DFT results

Cmc21 Si2N2O(110) on Pbcn MgNb2O6(010) | r2SCAN+rVV10 with HSE06 band edges | valence band lineup (Si2N2O measured from MgNb2O6): 1.94 eV | conduction band lineup (Si2N2O measured from MgNb2O6): 3.41 eV
cubic CdS (110)/CuInSe2 (110) heterojunction | r2SCAN+rVV10 | valence band lineup (CdS measured from CuInSe2): -1.35 eV [observed: the interface of CdS with CuInSe2 (chalcopyrite): valence band offset 0.8 eV (in size, XPS)]
Sr2Si (100)/Mg2Ge (110) heterojunction | r2SCAN+rVV10 with HSE06 band edges | valence band lineup (Sr2Si measured from Mg2Ge): -0.22 eV | conduction band lineup (Sr2Si measured from Mg2Ge): 0.15 eV
P-4m2 AlInAs2(100) [zincblende (110)] on I4/mmm Na4OI2(001) | r2SCAN+rVV10 with HSE06 band edges | valence band lineup (AlInAs2 measured from Na4OI2): 0.37 eV | conduction band lineup (AlInAs2 measured from Na4OI2): -1.96 eV
PrOI (001)/Cu3TaSe4 (100) heterojunction | r2SCAN+rVV10 with HSE06 band edges (remark: 4f levels left out) | valence band lineup (PrOI measured from Cu3TaSe4): -1.73 eV | conduction band lineup (PrOI measured from Cu3TaSe4): 0.20 eV
RuSb2 (010)/GaSb (110) heterojunction | r2SCAN+rVV10 with HSE06 band edges | valence band lineup (RuSb2 measured from GaSb): -0.61 eV | conduction band lineup (RuSb2 measured from GaSb): -0.70 eV
R-3c AlF3(10-11) on Pmn21 Te2SO7(010) | r2SCAN+rVV10 with HSE06 band edges | valence band lineup (AlF3 measured from Te2SO7): -2.44 eV | conduction band lineup (AlF3 measured from Te2SO7): 3.48 eV
CdP2 (100)/BeO (10-10) heterojunction | r2SCAN+rVV10 with HSE06 band edges | valence band lineup (CdP2 measured from BeO): 3.58 eV | conduction band lineup (CdP2 measured from BeO): -3.90 eV